Computed values

[Fe(C4H14N3)(OH)(H2O)3]³⁺ complex in water, octahedral, sextet, ligand bound by 2 amine N, protonated at amine N; ligand, in any protonation state: diethylenetriamine by B3LYP-D4/C-PCM with no outer waters → bond length r(O-H) at the H bearing the most positive charge 0.972 Å, zero-point energy 764.7 kJ mol⁻¹, coordination number of Fe 6
amorphous ternary oxide containing indium and gallium in a mole ratio of 3 to 1, O atom (bonded to 2 Ga at 1.81 to 1.85 Å), quenched, defect-free, sample ID 6 by r²SCAN (remark: such values missed their lab check; a learned potential made the glass) → ¹⁷O quadrupolar coupling constant C_Q -4.08 MHz, EFG asymmetry parameter η 0.82